{"formula": "Al₆GaZn₂", "sg": "C2/m", "xc": "r²SCAN", "states at the Fermi level per eV per atom of its element (Zn 3d)": 0.013, "states at the Fermi level per eV per atom of its element (Ga 4s)": 0.078, "states at the Fermi level per eV per atom of its element (Ga 4p)": 0.30, "states at the Fermi level per eV per atom of its element (Al 3p)": 0.27}
{"formula": "Ga₂PdDy", "sg": "Cmcm", "xc": "r²SCAN", "states at the Fermi level per eV per atom of its element (Dy 5d)": 0.65, "states at the Fermi level per eV per atom of its element (Pd 4d)": 0.18, "states at the Fermi level per eV per atom of its element (Ga 4s)": 0.029, "states at the Fermi level per eV per atom of its element (Ga 4p)": 0.28}